Simulation summary

- orthorhombic HgSb2 (space group Pna2_1), (210) face: DFT-r2SCAN E_surf 0.28 J m-2
- cubic Cu3In7 (space group Im-3m), (110) face: DFT-r2SCAN E_surf 0.57 J m-2
- NdNiGe3 (space group Cmmm), (111) surface, no spin: DFT-r2SCAN E_surf 1.17 J m-2
- tetragonal Mg4NaO12V3 (space group I-42d), (102) face: DFT-r2SCAN E_surf 1.12 J m-2